Task: estimate the PBE result for SnSi₂CGe₂ (space group Imm2).
Answer: volume per atom 19.8 Å³ per atom